1. formation of Ru(CH2CHCHCH2)(C2H5)I(CO)2 from Ru(CH2CHCHCH2)(CO)2 and CH3CH2I by gas-phase oxidative addition: transition-state theory with Eckart tunneling on PW6B95-D3(BJ)//ωB97X-D3(BJ) (remark: the same calculation in ωB97M-V missed its lab check on rates; may be far slower at low pressure; backside and radical paths weren't searched) log10 of the rate constant in cm³ molecule⁻¹ s⁻¹ (100 °C, high-pressure limit) -23.5, log10 of the rate constant in cm³ molecule⁻¹ s⁻¹ (200 °C, high-pressure limit) -21.9, log10 of the rate constant in cm³ molecule⁻¹ s⁻¹ (300 °C, high-pressure limit) -20.8, log10 of the rate constant in cm³ molecule⁻¹ s⁻¹ (400 °C, high-pressure limit) -20.0
2. reaction MoF6(g) + 3/2 SiHCl3(g) + 3/2 H2(g) → Mo(s) + 3/2 SiF4(g) + 9/2 HCl(g): rev-vdW-DF2 (remark: this method missed its lab check, putting depositions too far uphill) electronic reaction energy -2.66 eV, reaction free energy with each gas at 1 bar (200 °C) -3.95 eV, reaction free energy with each gas at 1 bar (300 °C) -4.22 eV, reaction free energy with each gas at 1 bar (400 °C) -4.48 eV
3. Mo in place of an interfacial Al atom in the Al3Sc(111)/Ru(0001) coincidence cell, one solute atom per 0.87 nm², matched at 3:13 surface cells, rotated by 16.1°, Ru strained by 2.7% and 2.7%: r2SCAN (remark: not checked against measurements; an idealized interface, with no sites tried inside the Ru) segregation energy from a substitutional site in bulk Al3Sc (negative if bound) (most stable site) -0.18 eV
4. Ti2AlC (P63/mmc), MAX-phase structure, in shear on (10-10) along [-12-10], other stresses relaxed: r2SCAN shear modulus (at small strain) 130 GPa
5. diamond cubic silicon, (Mn_i–Au_Si) defect complex, charge +1, spin 3/2, about C3v symmetry, nucleus: Si with 4 Si at 2.34 to 2.42 Å and 1 Mn at 2.51 Å, 2.51 Å from the atom with the most spin, mean of 3 alike: r²SCAN on HSE06 geometries (remark: may be spin-contaminated; sensitive to the k-mesh; the isotropic part lacks core polarization) isotropic ²⁹Si hyperfine coupling a 0.77 MHz, axial ²⁹Si hyperfine coupling b (A∥ = a + 2b) 2.13 MHz
6. reaction Ti(CH3CH(CH3)O)* → Ti(CH3C(CH3)O)* + H* on Si/Ti-terminated C54-TiSi2(131) (axes a < b < c): optB88-vdW//rev-vdW-DF2 (remark: the same calculation in rev-vdW-DF2 missed its lab check) activation barrier from the adsorbed reactant 1.01 eV
7. tetragonal P42/nmc phase of HfO2 with sulfur on 1.56% of the anion sites, stress-free, Hf32O63S cell: LDA (remark: not checked against measurements; the tetragonal cell is distorted, and is tetragonal only on average) theoretical band gap (counting any defect levels) 3.60 eV
8. bare Cu(111), reaction NH3 → NH2* + H* (dissociative adsorption), 0.88 nm² cell: transition-state theory on rev-vdW-DF2//r²SCAN+rVV10 (remark: r2SCAN+rVV10 missed its lab check on barriers) log10 of the rate of crossing the barrier in s⁻¹ (from the gas at 1 Torr, per free site, 100 °C) -8.5, log10 of the rate of crossing the barrier in s⁻¹ (from the gas at 1 Torr, per free site, 200 °C) -6.1, log10 of the rate of crossing the barrier in s⁻¹ (from the gas at 1 Torr, per free site, 300 °C) -4.6, log10 of the rate of crossing the barrier in s⁻¹ (from the gas at 1 Torr, per free site, 400 °C) -3.4, log10 of the rate constant of crossing the barrier in s⁻¹ (from the adsorbed state, 100 °C) -6.7, log10 of the rate constant of crossing the barrier in s⁻¹ (from the adsorbed state, 200 °C) -2.7